DFT results

At the DD-r²SCAN level, interstitial H in 4H-carborundum (P6_3mc) (net spin 0 μB at charge +1 and 1 μB at charge 0) (remark: one charge is never the lowest (negative U); such values missed their lab check) shows a relaxation energy (charge +1, from the geometry of charge 0) of 2.64 eV.
At the r2SCAN level, interstitial C in beta-Si3N4 (P63/m) (net spin 0 μB at charge +2 and 1 μB at charge +1) (remark: such values missed their lab check) shows a relaxation energy (charge +2, from the geometry of charge +1) of 0.87 eV, a Huang Rhys factor (charge +2, from the geometry of charge +1) of 19, an effective phonon energy (charge +2, along the +2/+1 configuration coordinate) of 39 meV, a relaxation energy (charge +1, from the geometry of charge +2) of 1.48 eV, a Huang Rhys factor (charge +1, from the geometry of charge +2) of 29 and an effective phonon energy (charge +1, along the +2/+1 configuration coordinate) of 47 meV.
According to HSE06, Mo on Hf's site in monoclinic HfO2 (P21/c) (net spin 0 μB at charge +2 and 1 μB at charge +1) (remark: such values missed their lab check) has a relaxation energy (charge +2, from the geometry of charge +1) of 0.90 eV, a Huang Rhys factor (charge +2, from the geometry of charge +1) of 18, an effective phonon energy (charge +2, along the +2/+1 configuration coordinate) of 42 meV, a relaxation energy (charge +1, from the geometry of charge +2) of 0.97 eV, a Huang Rhys factor (charge +1, from the geometry of charge +2) of 20 and an effective phonon energy (charge +1, along the +2/+1 configuration coordinate) of 42 meV.
According to HISS, a C-on-N substitution in wurtzite aluminium nitride (P6_3mc) (net spin 1 μB at charge +4 and 0 μB at charge +3) (remark: it has rearranged away from the named sites; one charge is never the lowest (negative U); an unsure charge correction; such values missed their lab check) has a relaxation energy (charge +4, from the geometry of charge +3) of 1.47 eV, a Huang Rhys factor (charge +4, from the geometry of charge +3) of 29, an effective phonon energy (charge +4, along the +4/+3 configuration coordinate) of 47 meV, a relaxation energy (charge +3, from the geometry of charge +4) of 1.35 eV, a Huang Rhys factor (charge +3, from the geometry of charge +4) of 31 and an effective phonon energy (charge +3, along the +4/+3 configuration coordinate) of 39 meV.